First-principles data

Within DFT-r2SCAN, the (11-20) surface of Hf2TaC2N (P3m1) (9.6 Å film) is found to have an electronic density of states near the Fermi level (within about 0.2 eV) of 0.319 states/eV per atom. Within DFT-HSE06, a neutral hydrogen interstitial in Pt₅AgSi (P4/mmm) (pure-element reservoirs, 28-atom supercell) (remark: doubtful: it includes the strain energy of another functional's geometry) is found to have an E_f of 0.0 eV.